Computed values

Ag1 Y2 Zr1 [P4/mmm] by r2SCAN meta-GGA => absorption cross section per unit volume of a small sphere in water from 400 to 700 nm 20 μm²/μm³, absorption cross section per unit volume of a small sphere in water from 700 to 1350 nm 4.8 μm²/μm³
Rb3PrSm2Se6 [C2/m] by r²SCAN+rVV10 => E(VB) − E(VB−1) 0.00 eV
ErRh3B [Pm-3m] by r2SCAN meta-GGA => colour parameter L* 79, CIE 1976 a* coordinate 3, color parameter b* -7, colour coordinate C* (CIELAB) 8
Ca2 Nb1 O6 V1 [P-1] by HSE06 hybrid DFT => computed band gap E<sub>g</sub> 2.02 eV